DFT results

intermetallic LaPd7Cu5 (Imm2)
functional: Meep, on r2SCAN
WGP extinction ratio at 365 nm: 29.4 dB
wire-grid polarizer transmittance at 365 nm: 67 %

BaPdBi (P-6m2)
functional: Meep, on r2SCAN
WGP extinction ratio at 365 nm: 20.4 dB
wire-grid polarizer transmittance at 365 nm: 68 %

SmPtSi (samarium platinum silicide) (I4_1md)
functional: Meep, on r2SCAN
WGP extinction ratio at 365 nm: 16.1 dB
wire-grid polarizer transmittance at 365 nm: 68 %

KCu2Se2 (potassium copper selenide) (I4/mmm)
functional: Meep, on r2SCAN+rVV10
WGP extinction ratio at 365 nm: 4.1 dB
wire-grid polarizer transmittance at 365 nm: 88 %

Ag3BiTe3 (silver bismuth telluride) (R-3)
functional: Meep, on r2SCAN with the gap of HSE06
WGP extinction ratio at 365 nm: 27.8 dB
wire-grid polarizer transmittance at 365 nm: 70 %

intermetallic SrCu9Zn2 (I4_1/amd)
functional: Meep, on r2SCAN
WGP extinction ratio at 365 nm: 21.0 dB
wire-grid polarizer transmittance at 365 nm: 66 %

ScMoGe (scandium molybdenum germanide) (P-62m)
functional: Meep, on r2SCAN
WGP extinction ratio at 365 nm: 33.3 dB
wire-grid polarizer transmittance at 365 nm: 66 %

Sc3Te3Se (I4_132)
functional: Meep, on r2SCAN+rVV10
WGP extinction ratio at 365 nm: 21.0 dB
wire-grid polarizer transmittance at 365 nm: 69 %